Simulation summary

* WTaN2 (P31m): GGA-PBEsol computed band-gap energy 0.00 eV
* Au4LaSb (F-43m): PET-OMat-S (machine-learned potential) (remark: without LO-TO splitting) top zone-centre optical mode 173 cm⁻¹